{"compound": "Na2MnO3", "space_group": "C2/m", "method": "r2SCAN+rVV10", "shear modulus of elasticity [GPa]": 80, "modulus of elasticity [GPa]": 197}
{"compound": "tantalum telluride Ta2Te3", "space_group": "C2/m", "method": "r2SCAN+rVV10", "shear modulus of elasticity [GPa]": 26, "modulus of elasticity [GPa]": 65}